DFT results

When a neutral Pt self-interstitial (Ptᵢ) in Y₂PtN₂ (space group #139) (25-atom cell, from the pure elements) is calculated with r2SCAN+SOC (remark: doubtful: it includes the strain energy of another functional's geometry), the formation energy E_f is 4.7 eV.
We ran WC on the (001) surface of Sr5Ca2 (space group C2/c) (10.6 Å film) and found that its electron work function is 1.1 eV.
When C15b MgCu₄Sn is calculated with WC, the near-Fermi-level density of states (DOS, window half-width ≈ 0.4 eV) is 0.211 states/eV per atom.
When Bi₂InSbSTe₅ (space group #6) is calculated with PET-OMAD-S+D3(BJ) (machine-learned potential), the bulk modulus is 45 GPa.
We ran r2SCAN on a neutral Mo-on-Zn antisite (MoZn) in MoZn₃ (space group #221) (32-atom cell) and found that its near-Fermi-level density of states (DOS, window half-width ≈ 0.4 eV) is 0.280 states/eV per atom.
We ran r2SCAN on a (110)-oriented Y₂RhPd surface (space group #225) (9.7 Å film) and found that its surface energy σ is 1.2 J m-2.
When the (010) surface of Pd2Sn (space group Pnma) (4.3 Å film) is calculated with BLYP (remark: doubtful: it includes the strain energy of another functional's geometry), the surface energy σ is 0.6 J m-2.
When Si at the Zn position (SiZn) (6-fold site) in tetragonal Zn₂TiO₄ (1 in 8) is calculated with vdW-DF2 (remark: doubtful: the moment doesn't fit the electron count, so bands are partly filled on this k-mesh), the total spin moment ms of the cell is 0.961 μB and the maximum site-projected spin moment is 0.755 μB.
When pyrite PdSe₂ is calculated with PBEsol, the a-axis length is 6.152 Å, the mass density is 7.542 g/cc, the mean nearest-neighbour (NN) spacing is 2.488 Å and the shortest interatomic contact is 2.447 Å. As measured, PdSe2 (distorted pyrite-type orthorhombic, Pbca) has a density of 6.77 g/cm³.
We ran r2SCAN on Sn at the Ge position (SnGe) in Pt₄GeSi (space group #123) (1 in 4) and found that its near-Fermi-level density of states (DOS, window half-width ≈ 0.4 eV) is 0.263 states/eV per atom.
We ran r2SCAN on URuSn (space group #157) and found that its near-Fermi-level density of states (DOS, window half-width ≈ 0.4 eV) is 0.996 states/eV per atom, its spin polarisation near the Fermi level is 45.46 % and its maximum site-projected spin moment is 1.919 μB.
When Pb4Sn2Te3Se3 (space group C2/m) is calculated with OFR2 (remark: doubtful: the gap is so narrow that the bands may be inverted), the orientationally averaged effective hole mass (harmonic average) is 0.113 m_0.
We ran HSE06 on Ge at the vanadium position (Ge(V)) in D022 VAl₃ (space group #139) (1 in 9) and found that its near-Fermi-level density of states (DOS, window half-width ≈ 0.4 eV) is 0.263 states/eV per atom.
When CsLaMnCl6 (space group P312) is calculated with r2SCAN, the maximum site-projected spin moment is 4.583 μB.
When Ba at the Ca position (BaCa) in Ca₂Ni₄InSb₃ (space group #21) (1 in 6) is calculated with AM05, the near-Fermi-level density of states (DOS, window half-width ≈ 0.4 eV) is 0.591 states/eV per atom.
We ran r2SCAN+rVV10 on Al substituting for Ge in Zr2TiGeO8 (space group I-4) (1 in 4) and found that its total spin moment ms of the cell is 1 μB and its maximum site-projected spin moment is 0.095 μB.
We ran HSE06+D3 on a sheet of InGa₃Se₃S (space group #6) (1 layer) (remark: doubtful) and found that its ionization potential (IP) is 6.4 eV.
When a neutral In vacancy (VIn) (site 6 of 6) in In₆P₂As₃Sb (space group #1) (24-atom cell, from the pure elements) is calculated with r2SCAN, the formation energy E_f is 3.7 eV.
When ScInAl₂N₄ (space group #166) is calculated with WC, the calculated max. energy gap near EF is 1.249 eV and the calculated energy gap between occupied and unoccupied states is 1.249 eV.
When a neutral Si vacancy (VSi) (site 3 of 4) in Pd₃NiSi₄ (space group #6) (32-atom cell) is calculated with AM05, the near-Fermi-level density of states (DOS, window half-width ≈ 0.4 eV) is 0.263 states/eV per atom.
We ran PET-MAD-S 1.6 (machine-learned potential) on Rb₂TaCl₆ (space group #225) and found that its polycrystalline longitudinal elastic wave velocity vl is 2.634 km/s, its shear sound speed (polycrystalline) is 1.501 km/s and its Debye temperature from elastic wave velocities is 163.1 K.
When MgCuO2 (space group P4/mmm) is calculated with r2SCAN+D3(BJ), the near-Fermi-level density of states (DOS, window half-width ≈ 0.4 eV) is 0.343 states/eV per atom.
We ran LDA on Rh at the Al position (RhAl) in chalcopyrite AgAlS₂ (space group #122) (1 in 8) (remark: doubtful: it includes the strain energy of another functional's geometry) and found that its substitutional energy is 3.9 eV.
We ran r2SCAN on the (11-20) surface of Ni2CuAl4 (space group R3m) (6.9 Å film) and found that its surface energy σ is 1.5 J m-2.